Computed values

At the HISS level, a Si dangling bond with mixed back-bonding (two O, one Si) near SiO2-covered Si(001), model 2 (0.9 Å into the amorphous SiO2 from interface 1, total charge -1, reaction: Si-H + H in a bond of the channel → bare Si + H2) (remark: one path at one site in one model; the bonds that change differ from those named; an end point may not be fully relaxed; the path dips below its end; the same calculation in HSE06 missed its lab check) shows a reaction energy, ΔE of 0.96 eV.
At the r2SCAN level, a Ga dangling bond (backed by three N) near the interface of Si3N4 on the polar faces of GaN (0.6 Å into the GaN from interface 1, the Ga face, (0001), of GaN against Si3N4, total charge 0, reaction: Ga-H → bare Ga + H on a nearby anion) (remark: one path at one site in one model; not checked against measurements) shows a reaction energy, ΔE of 1.26 eV.
At the HISS level, a near-interface Si dangling bond with three O neighbours in SiO2 on the polar 4H-SiC surfaces (4.6 Å into the amorphous SiO2 from interface 1, the Si face, (0001), of 4H-SiC against SiO2, total charge 0, reaction: Si-H + NH3 → Si-NH2 + H2) (remark: one path at one site in one model; an end point may not be fully relaxed; the path dips below its start; not checked against measurements) shows a reaction energy, ΔE of -0.44 eV.
According to r2SCAN, a regular As-As bond near the interface of Al2O3 on As-terminated In0.5Ga0.5As(001) (1.2 Å into the In0.5Ga0.5As from interface 1, the upper As-terminated (001) face of In0.5Ga0.5As against Al2O3, total charge 0, reaction: among the atoms of As-As + H2, a step that breaks As-As and H-H and forms As-H and As-H) (remark: one path at one site in one model; not checked against measurements) has a reaction energy, ΔE of 0.33 eV.
According to HISS, a regular silicon–oxygen bond near the interface of amorphous SiO2 deposited on amorphous InGaZnO4 (model 2) (2.1 Å into the amorphous SiO2 from interface 1, total charge 0, reaction: Si-O + a free H atom → Si• + H-O) (remark: one path at one site in one model; an end point may not be fully relaxed; the path dips below its start; the path dips below its end; not checked against measurements) has a reaction energy, ΔE of 0.45 eV.
According to r2SCAN, non-defect O atom near the interface of a-InGaZnO4 with an a-Al2O3 overlayer (3.9 Å into the amorphous InGaZnO4 from interface 2, total charge +1, reaction: O-H → H on another O, sought towards the channel's middle) (remark: one path at one site in one model; may include a change elsewhere in the stack; the reactants have a lower arrangement; the products have a lower arrangement; not checked against measurements) has a reaction energy, ΔE of -0.57 eV.
At the RPBE level, regular germanium-germanium bond near the interface of GeO2 on Ge(001) (1.1 Å into the Ge from interface 1, total charge 0, reaction: among the atoms of Ge-Ge + NH3, a step that breaks Ge-Ge, Ge-Ge, Ge-N and N-H and forms Ge-H, Ge-N and Ge-H) (remark: one path at one site in one model; not checked against measurements) shows a reaction energy, ΔE of 2.55 eV.
At the HISS level, O vacancy in the vicinity of the a-InGaZn4O7/a-Al2O3 interface (0.1 Å into the amorphous Al2O3 from interface 1, total charge +2, reaction: H in the O vacancy + H on a nearby anion → the vacancy + H2) (remark: one path at one site in one model; an end point may not be fully relaxed; the path dips below its start; not checked against measurements) shows a reaction energy, ΔE of 0.16 eV.
According to HSE06, regular Hf–O bond near the interface between amorphous InGa3Zn2O8 and amorphous HfO2 on top of it (1.6 Å into the amorphous HfO2 from interface 2, total charge 0, reaction: Hf-O + HF → Hf-F + H-O) (remark: one path at one site in one model; the start was held apart, and is no minimum; not checked against measurements) has a reaction energy, ΔE of -1.14 eV.
According to r2SCAN, an N vacancy near the interface of a Si3N4 layer on the polar faces of Al0.25Ga0.75N (1.4 Å into the Al0.25Ga0.75N from interface 1, the metal face, (0001), of Al0.25Ga0.75N against Si3N4, total charge +1, reaction: the N vacancy + H2 → 2 H on its cations) (remark: one path at one site in one model; the start was held apart, and is no minimum; not checked against measurements) has a reaction energy, ΔE of -1.93 eV.
According to HISS, Si DB with Si_2O backbonding near the interface of HfO2/SiO2/Si(001) (0.5 Å into the Si from interface 4, the lower (001) face of Si against SiO2, total charge 0, reaction: Si-H + NH3 → Si-NH2 + H2) (remark: one path at one site in one model; the molecule starts bonded to another atom; the products have a lower arrangement; not checked against measurements) has a reaction energy, ΔE of 1.71 eV.
At the r2SCAN+rVV10 level, a threefold-coordinated Ga atom with one dangling bond and three N neighbours, near the interface between SiO2 and the polar faces of GaN (0.7 Å into the GaN from interface 1, the Ga face, (0001), of GaN against SiO2, total charge 0, reaction: Ga-H + H2O → Ga-OH + H2) (remark: one path at one site in one model; an end point may not be fully relaxed; the path dips below its end; not checked against measurements) shows a reaction energy, ΔE of 2.17 eV.
According to HISS, a Si dangling bond (backed by three Si, a centre of the Pb family) near the interface of Si2N2O/Si(001) interface (0.8 Å into the Si from interface 1, total charge +1, reaction: among the atoms of Si-H + H in a bond of the channel, a step that breaks Si-H and forms Si-Si and H-H) (remark: one path at one site in one model; the H2 is bound to the site; the same calculation in HSE06 missed its lab check) has a reaction energy, ΔE of 0.69 eV.
According to HSE06, a Ga dangling bond (backed by two As and one O) near the interface of Al2O3 on Ga-terminated GaAs(001) (0.8 Å into the GaAs from interface 1, the upper cation-terminated (001) face of GaAs against Al2O3, total charge 0, reaction: Ga-H + HF → Ga-F + H2) (remark: one path at one site in one model; the start was held apart, and is no minimum; the products have a lower arrangement; not checked against measurements) has a reaction energy, ΔE of -1.22 eV.
According to HISS, near-interfacial oxygen vacancy in the Si4O5N2/Si(001) system (1.9 Å into the amorphous Si4O5N2 from interface 1, total charge 0, reaction: among the atoms of Si-Si + H2O, a step that breaks Si-Si and O-H and forms Si-H and Si-H) (remark: one path at one site in one model; not checked against measurements) has a reaction energy, ΔE of 0.26 eV.
At the r2SCAN level, a regular Al-O bond near the interface of Al2O3 on Al0.25Ga0.75N(0001) (1.6 Å into the amorphous Al2O3 from interface 1, the Ga face, (0001), of Al0.25Ga0.75N against Al2O3, total charge 0, reaction: among the atoms of Al-O + HF, a step that breaks O-Al, Al-F, O-H and Al-F and forms O-H, O-Al, Al-F and Al-F) (remark: one path at one site in one model; not checked against measurements) shows a reaction energy, ΔE of 2.16 eV.